Calculated properties

Task: estimate the harmonic transition-state theory on RPBE//rev-vdW-DF2 result for Ru(C2H5)Cl3* dissociation into RuCl3* and C2H5* on Ru(0001) (remark: further bonds break past the saddle).
Answer: log10 of the forward rate constant in s⁻¹ at 200 °C 5.2, log10 of the forward rate constant in s⁻¹ at 300 °C 6.5, log10 of the forward rate constant in s⁻¹ at 400 °C 7.5 and log10 of the reverse rate constant in s⁻¹ at 300 °C, per site at unit coverages 7.7

Q: What does harmonic transition-state theory on RPBE//rev-vdW-DF2 give for CH2CCH2* → CH2CCH* + H* on Mo(111)?
A: The log10 of the forward rate constant in s⁻¹ at 200 °C is 8.8, the log10 of the forward rate constant in s⁻¹ at 300 °C is 9.5, the log10 of the forward rate constant in s⁻¹ at 400 °C is 10.0, the log10 of the reverse rate constant in s⁻¹ at 300 °C, per site at unit coverages is 3.4 and the reactive sticking coefficient at 300 °C (log10) is 0.0.

Q: What does harmonic transition-state theory on RPBE//rev-vdW-DF2 give for BCl* + * → B* + Cl* on Rh(111), with * a surface site?
A: The log10 of the forward rate constant in s⁻¹ at 200 °C is -1.7, the log10 of the forward rate constant in s⁻¹ at 300 °C is 0.7, the log10 of the forward rate constant in s⁻¹ at 400 °C is 2.4 and the log10 of the reverse rate constant in s⁻¹ at 300 °C, per site at unit coverages is 6.6.

Q: What does harmonic transition-state theory on r2SCAN+rVV10//rev-vdW-DF2 give for cyclo[CH(O)CHCHCHCHCH]_ad + O_ad → cyclo[CCHCH(O)CHCHCH]_ad + OH_ad on the (111) surface of Ir (remark: the same calculation in rev-vdW-DF2 missed its lab check on barriers)?
A: The log₁₀(k_1/s⁻¹), forward step, per site with θ = 1 for each adsorbed reactant, T = 200 °C is -4.6, the log₁₀(k_1/s⁻¹), forward step, per site with θ = 1 for each adsorbed reactant, T = 300 °C is -1.5, the log₁₀(k_1/s⁻¹), forward step, per site with θ = 1 for each adsorbed reactant, T = 400 °C is 0.7 and the log10 of the reverse rate constant in s⁻¹ at 300 °C, per site at unit coverages is 4.6.